Compound, Space group, System, Functional, Result
MnFe7B4, Cmm2, +2.4% biaxial strain in the (001) plane, DFT (PBE), electronic density of states near the Fermi level (within about 0.4 eV) 0.869 states/eV per atom; DOS spin polarization near E_F -5.67 %; largest single-site spin moment (m_max) 1.895 μ_B
WS2, -, "nanosheet, +2% uniaxial strain in its plane, at right angles to a shortest lattice vector, other dimensions held", DFT (r2SCAN), computed min. direct gap 1.799 eV
TiTaSi2, Pmmm, -, DFT (PBE), lowest zone-centre optic mode frequency (negative when imaginary) -58.15 1/cm
GaAsP2Se6, P21, -, PBE0@PBE, computed band-gap energy 1.62 eV